Computed values

When Br₂ClCs₂F₃ (P3m1) is calculated with SCAN+rVV10 (remark: doubtful: it includes the strain energy of another functional's geometry), the energy of mixing from CsBrF2 and CsBrCl2 in the P63/mmc structure is 5.492 meV/atom.